Computed values

crystal; symmetry; system; method; result
tetragonal ordered Sn0.5Ge0.5S2; I-4, No. 82; ε_biax = +1.5% in the (100) plane; sX-LDA; cell volume per atom 25 A^3/atom
trigonal calcium nitride; P-3m1, No. 164; ε_biax = +1.2% in the (10-10) plane; TPSSh; cell volume per atom 18 A^3/atom
Nb3MoRu2; Cmmm; +0.75% biaxial strain in the (001) plane; HSE06 hybrid DFT; cell volume per atom 16 A^3/atom
tetragonal Pt2AuIn; P4/mmm, No. 123; -; HISS; "density of states within about 0.2 eV of the Fermi energy 0.152 states/eV per atom; mean magnitude of the group velocity on the Fermi surface 7.259 10⁵ m/s; GH 72.47 GPa; Young's modulus (Voigt–Reuss–Hill average) 193.5 GPa; elastic stiffness c11 262.6 GPa; elastic stiffness c12 150.8 GPa"
orthorhombic Ti2Ru5Ir; Amm2, No. 38; -; HSE06 hybrid DFT; calculated band gap 0.0 eV
trigonal Ba3SrTa2O9; P-3m1, No. 164; ε_biax = +1.2% in the (10-10) plane; HISS; calculated band gap 5.8 eV
tetragonal Pt2RhCu5; I4/mmm, No. 139; -; r2SCAN meta-GGA; E_f -0.1 eV atom⁻¹
MgV2O6; C2/m; -2.4% biaxial strain in the (010) plane, other dimensions held; DFT (PBEsol); calculated band gap 2.7 eV